{"formula": "VCl3", "sg": "P-31m, no. 162", "xc": "r2SCAN", "remark": "doubtful: it includes the strain energy of another functional's geometry", "energy of formation [eV per atom]": -1.63, "expt.": "VCl3 (R-3): formation enthalpy = -134 kcal/mol (298 K)"}
{"formula": "ScAsTe", "sg": "Pnma, no. 62", "xc": "PBEsol", "energy of formation [eV per atom]": -1.05}
{"formula": "BaCa2Mg9", "sg": "R-3m", "xc": "MACE-MPA-0 (machine-learned potential)", "energy of formation [eV per atom]": -0.08}
{"formula": "ZrTi3Ta6Si8", "sg": "P1, no. 1", "xc": "HSE06", "energy of formation [eV per atom]": -0.79}
{"formula": "La2AgAuSi2", "sg": "C2/m, no. 12", "xc": "r2SCAN+D3(BJ)+SOC", "remark": "doubtful: it includes the strain energy of another functional's geometry", "energy of formation [eV per atom]": -0.79}
{"formula": "Ba6Mg6As5PH6", "sg": "P31m", "xc": "vdW-DF-cx", "remark": "doubtful: it includes the strain energy of another functional's geometry", "energy of formation [eV per atom]": -0.94}
{"formula": "Zr2Ru3PdSi3", "sg": "Amm2", "xc": "r2SCAN+SOC", "remark": "doubtful: it includes the strain energy of another functional's geometry", "energy of formation [eV per atom]": -0.80}
{"formula": "BaSr2S3", "sg": "C2/c, no. 15", "xc": "r2SCAN", "energy of formation [eV per atom]": -2.46}
{"formula": "GeSi13", "sg": "Cm, no. 8", "xc": "r2SCAN", "energy of formation [eV per atom]": 0.00}
{"formula": "InAl4P2As3", "sg": "Cm, no. 8", "xc": "r2SCAN+D3(BJ)", "remark": "doubtful: it includes the strain energy of another functional's geometry", "energy of formation [eV per atom]": -0.59}
{"formula": "Bi2Sb4O8BrCl", "sg": "I4/mmm, no. 139", "xc": "PBEsol", "energy of formation [eV per atom]": -1.31}
{"formula": "Sr2Pd4BiSb", "sg": "C2/c, no. 15", "xc": "vdW-DF-C09", "remark": "doubtful: it includes the strain energy of another functional's geometry", "energy of formation [eV per atom]": -0.67}